Computed values

amorphous In-Ga-Zn oxide (In:Ga:Zn = 5:1:3), O atom (neighbours Zn at 1.92 Å (which has 4 O), Ga at 1.94 Å (5 O), In at 2.19 Å (5 O), In at 2.35 Å (6 O); 3.21 Å from the defect) at an O vacancy (charge +2; the missing O was bonded to 1 Ga and 2 Zn; nearest metals Zn at 2.4 Å, Ga at 2.5 Å, Zn at 2.7 Å, Zn at 3.0 Å and Zn at 3.4 Å)
functional: r²SCAN ΔSCF
remark: not checked against measurements; a learned potential made the glass; includes a lasting rearrangement of the glass; without the cell's charged background, about 0.2 eV higher per unit of positive charge
XPS chemical shift ΔE_b of the O 1s level relative to its mean in the defect-free film: 0.26 eV

indium gallium oxide (amorphous, 3 In per 1 Ga), In atom (bonded to 6 O; 3.92 Å from the defect) at an O vacancy holding one H (charge +1; as H on metal; the missing O was bonded to 1 In and 2 Ga; nearest metals Ga at 2.1 Å, In at 2.3 Å, Ga at 2.7 Å, Ga at 3.3 Å and In at 3.5 Å)
functional: LAK on r²SCAN geometries
remark: such values missed their lab check, which had only other elements; a learned potential made the glass
¹¹⁵In C_Q: -183 MHz

gaseous VO(OH), name: hydroxooxovanadium
functional: ωB97X-D3(BJ)
harmonic vibrational wavenumber (mode 1 of 6, in increasing order): 104 cm-1
harmonic vibrational wavenumber (mode 2 of 6, in increasing order): 419 cm-1
harmonic vibrational wavenumber (mode 3 of 6, in increasing order): 441 cm-1
harmonic vibrational wavenumber (mode 4 of 6, in increasing order): 694 cm-1
harmonic vibrational wavenumber (mode 5 of 6, in increasing order): 1078 cm-1
harmonic vibrational wavenumber (mode 6 of 6, in increasing order): 4004 cm-1

gas-phase reaction TaF5 → TaF4 + F
functional: ωB97M(2)//PBE0-D3(BJ)
molar enthalpy of reaction at 298 K: 576.5 kJ mol⁻¹

SiClF on Ni-terminated δ-Ni2Si(100), axes b < a < c
functional: rev-vdW-DF2
sum of net atomic Bader charges over the adsorbate: 0.08 e
ΔΦ upon adsorption (1 adsorbate per 1.05 nm²): 0.25 eV
highest unscaled harmonic adsorbate frequency ω_max: 815 cm-1

gas-phase dissociative ionization e⁻ + SiH2=NH → SiH2N⁺ (rearranged) + H + 2 e⁻, parent molecule: silanimine
functional: CCSD(T)//ωB97X-D3(BJ)
remark: not checked against measurements
thermochemical threshold E_th(0 K): 11.74 eV

amorphous In-Sn-Zn oxide (In:Sn:Zn = 4:1:1)
functional: DFT-r2SCAN
remark: a learned potential made the glass; not checked against measurements
population of 2-fold O sites as a share of all O: 0 %
population of 3-fold O sites as a share of all O: 37 %
population of 4-fold O sites as a share of all O: 62 %
population of 5-fold O sites as a share of all O: 0 %

H-free amorphous silicon oxycarbide with 9 at.% C (Si42C10O64 model), reaction Si-O + NH3 → Si-NH2 + H-O of one molecule with one Si-O bond, single typical site: bond length 1.61 Å, Si under attack with 4 O neighbors, departing O with 2 Si neighbors and a bond angle of 129°
functional: transition-state theory on r²SCAN+rVV10
remark: not checked against measurements; the glass is a bond-switching model; the attacked bond doesn't fully break; no tunnelling or back reaction
log10(A/s⁻¹) at 25 °C (ZPE term included in A): 11.8
log10 of the first-order rate constant in s⁻¹ at 400 °C for a molecule adjacent to the bond: -4.9
reaction rate per bond at 400 °C in equilibrium with a gas reservoir at 1 bar (log10 of the value in s⁻¹): -7.7
log10(A/s⁻¹) at 400 °C (ZPE term included in A): 11.0
log10 of the first-order rate constant in s⁻¹ at 900 °C for a molecule adjacent to the bond: 1.6
reaction rate per bond at 900 °C in equilibrium with a gas reservoir at 1 bar (log10 of the value in s⁻¹): -2.2

the reaction CH3CH2OH* + N(CH3)2* → HN(CH3)2* + CH3CH2O* on W(110)
functional: rev-vdW-DF2
remark: this method missed its lab check
barrier height from the separately adsorbed reactants: 0.46 eV

the gas-phase reaction PtF5 → PtF4 + F
functional: PBE0-D3(BJ)
remark: not checked against measurements; spin-orbit coupling is treated only roughly
reaction enthalpy for bond cleavage at 298 K: 127.0 kJ mol⁻¹
entropy change of the reaction at 298 K and 1 bar: 130 J/(mol K)

melt-quenched amorphous InGaZnO4 (quench rate 3 K/ps), O atom (bonded to 2 In, 1 Ga and 1 Zn; 3.62 Å from the defect) at interstitial H (charge +1; as a hydroxyl; nearest metals Zn at 2.5 Å, In at 2.6 Å, Ga at 2.9 Å, Zn at 2.9 Å and Zn at 3.1 Å)
functional: DFT-r2SCAN
remark: such values missed their lab check; a learned potential made the glass; includes a lasting rearrangement of the glass
¹⁷O QCC (C_Q): 2.55 MHz
η (EFG): 0.60

epitaxial two-monolayer Ir film constrained to the in-plane lattice of its Ru(0001) substrate
functional: DFT-PBEsol
remark: the added element's arrangement is assumed
electron work function: 5.72 eV